Si(111) with coverages θ_Br = 2/3 and θ_H = 1/3 at strain ε = −1.7%; DFT-PBEsol; grafting reaction energy: -0.464 eV per site